Calculated properties

We ran r²SCAN on an Al substitutional on Ga adjacent to a H interstitial defect in wurtzite gallium nitride [P63mc] (charge +1, Cs symmetry, atom: the defect's Al, with 4 N and 1 H as neighbours) and found that its ω_E (stiffest axis, all other atoms clamped) is 481 cm^-1, its ν̃_E (intermediate-stiffness axis, all other atoms fixed) is 477 cm^-1 and its lowest principal Einstein frequency of the atom with the rest of the lattice held fixed is 463 cm^-1.
When tris(dimethylamino)silane adsorbed on methyl-terminated amorphous SiO2 with residual OH (2.8 Si-CH3 and 1.4 OH per nm²), a model of SiOCH (1.45 nm² cell) is calculated with transition-state theory on r2SCAN+rVV10 (remark: not checked against measurements; one patch of a glass that a learned potential made; the slab may have a lower form), the activation energy for molecular desorption from the Arrhenius equation at 250 °C is 0.78 eV, the log10(A_des / s⁻¹) for molecular desorption at 250 °C is 18.5, the log10(k_des/s⁻¹) for molecular desorption at 150 °C is 9.2, the log10(k_des/s⁻¹) for molecular desorption at 250 °C is 11.0, the log10(k_des/s⁻¹) for molecular desorption at 350 °C is 12.2 and the log10(k_des/s⁻¹) for molecular desorption at 450 °C is 13.1.